| Crystal | Space group | Method | Remark | Heat of formation [eV/atom] | experimental value |
|---|---|---|---|---|---|
| tetragonal PbPd7As2 | I4/mmm, tetragonal | r2SCAN-L | - | -0.3 | - |
| Mg2TeS5 | C2/c | DFT-PBEsol | - | -0.6 | - |
| trigonal Cd4OTe3 | P3m1, trigonal | DFT-PBEsol | - | -0.4 | - |
| hexagonal NbS | P-6m2, hexagonal | DFT-PBEsol | - | -1.1 | - |
| tetragonal Cs2Cd2SbBi | P4mm, tetragonal | TM | - | -0.4 | - |
| cubic PbHfO3 | Pm-3m | RPA@r2SCAN | - | -2.7 | - |
| tetragonal In6AuAgTi8 | I4/mmm, tetragonal | mBEEF | doubtful: it includes the strain energy of another functional's geometry | -0.3 | - |
| orthorhombic NiIrLaCa | Amm2, orthorhombic | PET-OMat-S (machine-learned potential) | - | -0.4 | - |
| tetragonal Ag3CuTi4Zr4 | I4mm, tetragonal | SOGGA | - | -0.1 | - |
| monoclinic Pd4Hf8As3P | Cm, monoclinic | r2SCAN+rVV10 | doubtful: it includes the strain energy of another functional's geometry | -0.9 | - |
| Sb4Se3 | R-3m | r2SCAN+D3(BJ) | - | -0.2 | - |
| rhombohedral Al2Bi2BaO7 | R32, rhombohedral | MACE-MPA-0 (machine-learned potential) | - | -2.4 | - |
| orthorhombic NiCoFeMn | Pmmm, orthorhombic | DFT-PBEsol | - | 0.0 | - |
| rhombohedral Hg3Cd4S2Se5 | R3m, rhombohedral | PET-OMat-S (machine-learned potential) | - | -0.3 | - |
| rhombohedral Ga4B3As7 | R3, rhombohedral | MACE-MPA-0 (machine-learned potential) | - | 0.0 | - |
| tetragonal Cu2O | P4_2/mnm, tetragonal | DFT-HSE06 | doubtful: it includes the strain energy of another functional's geometry | -0.2 | Cu2O (cubic, Pn-3m): formation enthalpy -168.6 kJ/mol |
| tetragonal Ti6MoNb | P4/mmm, tetragonal | DFT-PBEsol | - | 0.1 | - |
| tetragonal PbSr4O5 | I4/mmm, tetragonal | SevenNet-l3i5 (machine-learned potential) | - | -2.4 | - |
| trigonal InNiAuAg | P3m1, trigonal | PET-OMat-S (machine-learned potential) | - | 0.1 | - |
| triclinic C10H8Br2Cl2Bi2Pt | P-1, triclinic | DFT-r2SCAN | doubtful: it includes the strain energy of another functional's geometry | 0.1 | - |
| hexagonal InCoSc3 | P6_3/mmc, hexagonal | mBEEF | doubtful: it includes the strain energy of another functional's geometry | -0.4 | - |
| monoclinic Zn2Pb3S2Te3 | Cm, monoclinic | DFT-PBEsol | - | -0.3 | - |
| Zn2Pd6B | Fm-3m | DFT-HSE06 | doubtful: it includes the strain energy of another functional's geometry | -0.6 | - |
| Fe4Co8SiGe3 | Pm-3m | DFT-r2SCAN | - | -0.3 | - |